DFT results

We ran r²SCAN+rVV10 on CoYCsSe3 (Cmcm) and found that its electron DOS effective mass is 5.9 m_0, its 300 K effective density of conduction-band states N_C is 3.6e+20 per cm³, its CB1–CB2 separation within the CBM spin channel is 0.00 eV, its hole eff. mass is 1.0 m_0, its hole density-of-states effective mass is 2.6 m_0 and its valence-band effective DOS at room temperature is 1.1e+20 per cm³. We ran r²SCAN+rVV10 on Cs4GeTe6 (P21/c) and found that its electron DOS effective mass is 1.4 m_0, its 300 K effective density of conduction-band states N_C is 4e+19 per cm³, its energy distance from the lowest conduction band to the next is 0.00 eV, its hole eff. mass is 5.3 m_0, its hole density-of-states effective mass is 5.6 m_0 and its valence-band effective DOS at room temperature is 3.3e+20 per cm³. We ran r²SCAN+rVV10 on BiK2CsCl6 (C2/c) and found that its electron DOS effective mass is 2.7 m_0, its 300 K effective density of conduction-band states N_C is 1.1e+20 per cm³, its energy distance from the lowest conduction band to the next is 0.00 eV, its hole eff. mass is 8.0 m_0, its hole density-of-states effective mass is 8.2 m_0 and its valence-band effective DOS at room temperature is 5.9e+20 per cm³. We ran r²SCAN+rVV10 on Al2CdBr6Cl2 (P-3) and found that its electron DOS effective mass is 0.51 m_0, its 300 K effective density of conduction-band states N_C is 9.2e+18 per cm³, its energy distance from the lowest conduction band to the next is 2.00 eV, its hole eff. mass is 6.1 m_0, its hole density-of-states effective mass is 14 m_0 and its valence-band effective DOS at room temperature is 1.4e+21 per cm³. When Tl2CuPaSe4 (P2/m) is calculated with r²SCAN+rVV10, the electron DOS effective mass is 2.5 m_0, the 300 K effective density of conduction-band states N_C is 1e+20 per cm³, the energy distance from the lowest conduction band to the next is 0.09 eV, the hole eff. mass is 0.33 m_0, the hole density-of-states effective mass is 0.41 m_0 and the valence-band effective DOS at room temperature is 6.5e+18 per cm³. We ran r²SCAN+rVV10 on C13H21NO2S2 (P21) and found that its electron DOS effective mass is 7.5 m_0, its 300 K effective density of conduction-band states N_C is 5.1e+20 per cm³, its energy distance from the lowest conduction band to the next is 0.00 eV, its hole eff. mass is 16 m_0, its hole density-of-states effective mass is 14 m_0 and its valence-band effective DOS at room temperature is 1.4e+21 per cm³. We ran r²SCAN+rVV10 on CuNa2KBr4 (Cmcm) and found that its electron DOS effective mass is 0.35 m_0, its 300 K effective density of conduction-band states N_C is 5.2e+18 per cm³, its energy distance from the lowest conduction band to the next is 0.65 eV, its hole eff. mass is 3.1 m_0, its hole density-of-states effective mass is 7.8 m_0 and its valence-band effective DOS at room temperature is 5.5e+20 per cm³. We ran r2SCAN on K3TlS2O8 (P-3m1) and found that its electron DOS effective mass is 3.0 m_0, its 300 K effective density of conduction-band states N_C is 1.3e+20 per cm³, its energy distance from the lowest conduction band to the next is 0.74 eV, its hole eff. mass is 3.1 m_0, its hole density-of-states effective mass is 4.1 m_0 and its valence-band effective DOS at room temperature is 2.1e+20 per cm³. When Rb2NpI2Cl4 (C2/m) is calculated with r²SCAN+rVV10, the electron DOS effective mass is 21 m_0, the 300 K effective density of conduction-band states N_C is 2.4e+21 per cm³, the CB1–CB2 separation within the CBM spin channel is 0.00 eV, the hole eff. mass is 3.5 m_0, the hole density-of-states effective mass is 4.1 m_0 and the valence-band effective DOS at room temperature is 2.1e+20 per cm³. When Lu2Mo3O12 (P-421m) is calculated with r2SCAN, the electron DOS effective mass is 1.9 m_0, the 300 K effective density of conduction-band states N_C is 6.3e+19 per cm³, the energy distance from the lowest conduction band to the next is 0.28 eV, the hole eff. mass is 43 m_0, the hole density-of-states effective mass is 27 m_0 and the valence-band effective DOS at room temperature is 3.5e+21 per cm³. When HoNaFr2Cl6 (Fm-3m) is calculated with r²SCAN+rVV10, the electron DOS effective mass is 3.9 m_0, the 300 K effective density of conduction-band states N_C is 1.9e+20 per cm³, the energy distance from the lowest conduction band to the next is 0.00 eV, the hole eff. mass is 2.5 m_0, the hole density-of-states effective mass is 9.6 m_0 and the valence-band effective DOS at room temperature is 7.4e+20 per cm³. When FeTcTiSb (F-43m) is calculated with r2SCAN, the electron DOS effective mass is 2.8 m_0, the 300 K effective density of conduction-band states N_C is 1.2e+20 per cm³, the energy distance from the lowest conduction band to the next is 0.01 eV, the hole eff. mass is 0.42 m_0, the hole density-of-states effective mass is 0.82 m_0 and the valence-band effective DOS at room temperature is 1.9e+19 per cm³. When ThPd2Ba3O9 (P-3m1) is calculated with r2SCAN, the electron DOS effective mass is 3.2 m_0, the 300 K effective density of conduction-band states N_C is 1.4e+20 per cm³, the energy distance from the lowest conduction band to the next is 0.00 eV, the hole eff. mass is 4.1 m_0, the hole density-of-states effective mass is 5.7 m_0 and the valence-band effective DOS at room temperature is 3.5e+20 per cm³. When ordered Cs2AgAs0.5P0.5 (Amm2) is calculated with r²SCAN+rVV10, the electron DOS effective mass is 0.69 m_0, the 300 K effective density of conduction-band states N_C is 1.5e+19 per cm³, the energy distance from the lowest conduction band to the next is 0.48 eV, the hole eff. mass is 1.6 m_0, the hole density-of-states effective mass is 1.5 m_0 and the valence-band effective DOS at room temperature is 4.7e+19 per cm³. When AuCs4BrF2 (I4/mmm) is calculated with r²SCAN+rVV10, the electron DOS effective mass is 1.7 m_0, the 300 K effective density of conduction-band states N_C is 5.5e+19 per cm³, the energy distance from the lowest conduction band to the next is 0.00 eV, the hole eff. mass is 0.61 m_0, the hole density-of-states effective mass is 0.58 m_0 and the valence-band effective DOS at room temperature is 1.1e+19 per cm³. When LiClO4 (Pnma) is calculated with r2SCAN, the electron DOS effective mass is 0.87 m_0, the 300 K effective density of conduction-band states N_C is 2e+19 per cm³, the energy distance from the lowest conduction band to the next is 0.43 eV, the hole eff. mass is 3.5 m_0, the hole density-of-states effective mass is 6.1 m_0 and the valence-band effective DOS at room temperature is 3.8e+20 per cm³.